DFT results

| formula | theory | result |
|---|---|---|
| Cr(110)/W2C(111) interface | r2SCAN+rVV10 | work of separation 3.97 J/m²; work of adhesion (at most twice the metal's surface energy) 3.97 J/m²; contact angle 74.6 degrees; spacing 1.22 Å |
| P-6m2 LiPd(0001) on I4/mmm Pa(110) | r2SCAN+rVV10 | work of separation 3.75 J/m²; shortest distance across 2.65 Å; contact potential 1.61 eV |